r2SCAN predicts that Sr2AmSbO6 [P21/c] has a net magnetization of 0.60 μB/atom. r2SCAN gives PdPt5Cu4 [P4/mmm] a net magnetization of 0.03 μB/atom. r2SCAN+U gives Ag2CuMgF6 [P21/c] a net magnetization of 0.00 μB/atom. r2SCAN predicts that Sc8Pd2Pt [C2/m] has a net magnetization of 0.07 μB/atom. r2SCAN+rVV10 gives NaCePo2 [R-3m] a net magnetization of 0.00 μB/atom. r2SCAN predicts that U2Co3IrP4 [P-4m2] has a net magnetization of 0.00 μB/atom. r2SCAN gives Ba4GaAl3 [Pmm2] a net magnetization of 0.29 μB/atom. r2SCAN gives LaCo2Zn5 [Immm] a net magnetization of 0.00 μB/atom. r2SCAN gives Fe4Ge [I4/m] a net magnetization of 2.06 μB/atom. r2SCAN predicts that CdMnCr4Se8 [F-43m] has a net magnetization of 1.21 μB/atom. r2SCAN predicts that RbCuMgF6 [Imma] has a net magnetization of 0.00 μB/atom. r2SCAN+U predicts that YMoO3 [Pnma] has a net magnetization of 0.00 μB/atom. r2SCAN gives YSc5 [R32] a net magnetization of 0.68 μB/atom. r2SCAN predicts that LaMgOsO6 [P312] has a net magnetization of 0.11 μB/atom. r2SCAN+rVV10 predicts that Li2Sr2UTe5 [C2/m] has a net magnetization of 0.00 μB/atom. r2SCAN+U predicts that Ba3Sr5Cu4Co4O24 [Cm] has a net magnetization of 0.03 μB/atom. r2SCAN+rVV10 gives Li3CePa2Te6 [C2/m] a net magnetization of 0.41 μB/atom. r2SCAN predicts that Sc3Zn [P63/mmc] has a net magnetization of 0.00 μB/atom. r2SCAN+rVV10 gives Rb2KUS4 [P2/m] a net magnetization of 0.00 μB/atom. r2SCAN predicts that Y3CuAl3 [C2/m] has a net magnetization of 0.09 μB/atom. r2SCAN gives Hf2FeIr [Fm-3m] a net magnetization of 0.26 μB/atom. r2SCAN+rVV10 predicts that AmI3 [Cmcm] has a net magnetization of 1.50 μB/atom. r2SCAN+U+rVV10 predicts that CsTlFeBr4 [P21/m] has a net magnetization of 0.00 μB/atom. r2SCAN gives CsCuGaF6 [Imma] a net magnetization of 0.00 μB/atom. r2SCAN+rVV10 predicts that C12H16CoN2O8 [Imm2] has a net magnetization of 0.00 μB/atom. r2SCAN+rVV10 predicts that C22H36MnN6O12 [P-1] has a net magnetization of 0.06 μB/atom. r2SCAN gives Sc2Ni4AlGe3 [P-4m2] a net magnetization of 0.00 μB/atom. r2SCAN predicts that YSc2In [P4/mmm] has a net magnetization of 0.46 μB/atom. r2SCAN+U predicts that ZnFeTi(PO4)3 [R3c] has a net magnetization of 0.00 μB/atom. r2SCAN+rVV10 gives Cu5PdCl12 [P-1] a net magnetization of 0.00 μB/atom. r2SCAN gives YHfAg4 [P4/mmm] a net magnetization of 0.00 μB/atom. r2SCAN+rVV10 predicts that NiSc7Br12 [R-3] has a net magnetization of 0.05 μB/atom.